DFT results

With r2SCAN+rVV10, we obtain for Y2C2Te (#62) a volume per atom of 20 Å³ per atom. Calculations on Mn2YSi2 (#139) with r²SCAN yield a shear elastic modulus of 90 GPa and an E-modulus of 219 GPa.